crystal  case  functional  remark  mean ICOHP of the intact back bonds to F before the modification (lifted surface Al bonded to 1 F of the added atoms) [eV]  mean ICOHP of the intact back bonds to F after the modification (lifted surface Al bonded to 1 F of the added atoms) [eV]
a rearranged form of fluorinated α-Al2O3(1-102), with terminal F and bridging F, after replacing 3.3 O per nm² by 2 F each  1.22 nm² cell  r2SCAN+rVV10  a rebuilt layer, which a real surface needn't reach; from a provisional projection  -4.90  -5.19